Computed values

At the r2SCAN meta-GGA level, Ru in fcc Cu at the Σ = 11 symmetric tilt boundary, GB plane (332), rotation axis [11̄0] (most compressed Cu substitutional site, solute coverage 1/1.20 nm⁻²) (remark: this method missed its lab check) shows a solute segregation energy, referenced to a substitutional site in bulk Cu (negative values favour segregation) of 0.03 eV. At the r2SCAN meta-GGA level, Ti at the Cu(111)/Ti-terminated TiN(111) coincidence interface (solute on an Cu site 1.1 Å from the interface, one per 0.66 nm², 4:3 cell match, 30° rotation, TiN strain -2.4% and -2.4%) (remark: not checked against measurements; an idealized interface, with no sites tried inside the TiN) shows a solute segregation energy, referenced to a substitutional site in bulk Cu (negative values favour segregation) of 0.06 eV. According to r2SCAN meta-GGA, Mg at the coincidence interface of Cu(111) with Ru(0001) (one solute atom per 0.72 nm², matched at 13:12 surface cells, rotated by 16.1°, Ru strained by -2.7% and -2.7%) (remark: not checked against measurements; an idealized interface, with no sites tried inside the Ru) has an impurity segregation energy from substitutional solution in bulk copper, energetically most favourable site (negative if bound) of -0.21 eV. At the r2SCAN meta-GGA level, interfacial Al at coincident Cu(111)/Ti(0001) (substituting on the most open Cu site, one solute atom per 0.66 nm², matched at 4:3 surface cells, rotated by 30°, Ti strained by -0.6% and -0.6%) (remark: not checked against measurements; an idealized interface, with no sites tried inside the Ti) shows a solute segregation energy, referenced to a substitutional site in bulk Cu (negative values favour segregation) of 0.08 eV. At the RPBE level, S at the coincidence interface of Cu(111) with β-Si3N4(0001) (one solute atom per 0.50 nm², matched at 9:1 surface cells, rotated by 0°, Si3N4 strained by -0.3% and -0.3%) (remark: not checked against measurements; an idealized interface, with no sites tried inside the Si3N4) shows an impurity segregation energy from substitutional solution in bulk copper, energetically most favourable site (negative if bound) of -1.08 eV.